{"formula": "Na2Li2SrP2", "sg": "#166", "xc": "WC", "V/N [Å3/atom]": 20.8}